At the HSE06 level, Cu8SnS8 (space group P-4m2) shows a calculated band gap of 0.00 eV. At the r²SCAN level, ZrPd<sub>3</sub>Au<sub>3</sub> (space group P6<sub>3</sub>/m) shows a mean interband ε2 from 800 to 2500 nm of 48. At the HSE06 level, KCdRhF<sub>6</sub> (space group Imma) shows a calculated band gap of 3.44 eV. At the r²SCAN level, Y3ScRu8 (space group R3m) shows a nearest neighbours (Ru–Ru) of 2.59 Å, a nearest neighbours (Y–Ru) of 3.03 Å and a nearest neighbours (Sc–Ru) of 3.05 Å. According to r²SCAN, V2AuAl (space group P4/mmm) has an electrons per atom (filled shells, V 3d) of 4.0, a band centre from the Fermi level (filled shells, V 3d) of -1.46 eV, an electrons per atom (filled shells, Au 5d) of 9.5, a band centre from the Fermi level (filled shells, Au 5d) of -5.71 eV, an electrons per atom (filled shells, Al 3p) of 2.6 and a band centre from the Fermi level (filled shells, Al 3p) of -3.49 eV. According to r²SCAN, Pd<sub>4</sub>Ag<sub>3</sub>Au<sub>2</sub> (space group C2/m) has a resistivity times mean free path along worst axis of 16.4 ×10⁻¹⁶ Ω m². According to r²SCAN, Zr<sub>3</sub>RhCu<sub>2</sub>Al<sub>3</sub> (space group P-62m) has a calculated band gap of 0.00 eV. At the r²SCAN level, Ir<sub>2</sub>Ta<sub>9</sub>S<sub>6</sub> (space group P-62m) shows a nearest neighbours (Ta–S) of 2.37 Å and a nearest neighbours (Ir–Ta) of 2.59 Å.